Within r2SCAN, the (001) surface of wolframite-type InVO4 (space group P2/c) (4.9 Å film) is found to have a mean distance to the nearest neighbour of 1.768 Å, a distance between the film's outermost nuclei of 4.650 Å and a shortest distance between two atoms of 1.696 Å.

The V_{O}^0 defect (site 1 of 2) in K2AuAgO4 (space group No. 38) (32-atom cell) was studied in PBEsol, where its calculated widest gap near the Fermi level equals 0.689 eV and its calculated gap between filled and empty levels equals 0.689 eV.

Within G0W0+BSE, Sb2Ge2O7 (space group No. 12) is found to have a refractive index at 589 nm with excitons of 2.252.

UH2O4 (space group No. 64) was studied in PBEsol, where its calculated widest gap near the Fermi level equals 1.774 eV and its calculated gap between filled and empty levels equals 1.774 eV.